According to ωB97M-V//ωB97X-D3(BJ), the gas-phase dissociative electron attachment e⁻ + SnMeBr3 → SnMeBr2 + Br⁻ (remark: not checked against measurements) has a thermodynamic threshold (T = 0 K) of -0.10 eV.